hexagonal Ti3Ru2Sn3 (P-62m) | AM05 | density of states within about 0.2 eV of the Fermi level: 0.461 states/eV per atom